Crystal; Functional; Remark; Result
reaction SiCl3CH3* → CH3* + SiCl3* on Ru/Si-terminated CsCl-type RuSi(110); harmonic transition-state theory on rev-vdW-DF2; "this method missed its lab check on barriers; DFT didn't follow the whole path; an earlier saddle may be higher; further bonds break past the saddle"; "log10 of the forward rate constant in s⁻¹ (200 °C) 4.2; log10 of the forward rate constant in s⁻¹ (300 °C) 5.4; log10 of the forward rate constant in s⁻¹ (400 °C) 6.3; log10 of the backward rate constant in s⁻¹ (300 °C, per site at unit coverages) 1.6; log10 of the reaction probability per collision from the gas (300 °C) -7.0"
COH(ads) → OH(ads) + C(ads) on Mo(111); harmonic transition-state theory on r²SCAN+rVV10//rev-vdW-DF2; the same calculation in rev-vdW-DF2 missed its lab check on barriers; "log10 of the forward rate constant in s⁻¹ (200 °C) 9.5; log10 of the forward rate constant in s⁻¹ (300 °C) 10.1; log10 of the forward rate constant in s⁻¹ (400 °C) 10.6; log10 of the backward rate constant in s⁻¹ (300 °C, per site at unit coverages) -2.3"
the reaction TiF2* + H* → TiF* + HF* on Si-terminated C49-TiSi2(021) (axes a < c < b); harmonic transition-state theory on r²SCAN+rVV10//rev-vdW-DF2; "the same calculation in rev-vdW-DF2 missed its lab check on barriers; the surface itself rearranges; the saddle is only one stage's, and another may be higher; DFT didn't follow the whole path"; "log10 of the forward rate constant in s⁻¹ (200 °C, per site at unit coverages) -6.0; log10 of the forward rate constant in s⁻¹ (300 °C, per site at unit coverages) -2.5; log10 of the forward rate constant in s⁻¹ (400 °C, per site at unit coverages) -0.1"
surface reaction TaI2(ads) + H(ads) → TaI(ads) + HI(ads) on N-terminated ε-TaN(10-11); harmonic transition-state theory on optB88-vdW//rev-vdW-DF2; "the same calculation in rev-vdW-DF2 missed its lab check on barriers; no saddle, and the path may rise further"; "log10 of the forward rate constant in s⁻¹ (200 °C, per site at unit coverages) -17.4; log10 of the forward rate constant in s⁻¹ (300 °C, per site at unit coverages) -12.0; log10 of the forward rate constant in s⁻¹ (400 °C, per site at unit coverages) -8.1; log10 of the backward rate constant in s⁻¹ (300 °C, per site at unit coverages) 7.4"